Crystal  Case  Theory  Remark  Binding energy (positive if they attract) (H_i(+1) + N_i(+3) → H_i–N_i(+4)) [eV]  Binding energy (positive if they attract) (H_i(+1) + N_i(+2) → H_i–N_i(+3)) [eV]  Binding energy (positive if they attract) (H_i(+1) + N_i(+1) → H_i–N_i(+2)) [eV]  Binding energy (positive if they attract) (H_i(+1) + N_i(-1) → H_i–N_i(0)) [eV]
monoclinic hafnium dioxide  N–H defect pair (N_i–H_i)  PBE0  H_i–N_i can rearrange into a lower defect; N_i can rearrange into a lower defect  -0.34  -0.14  0.07  1.01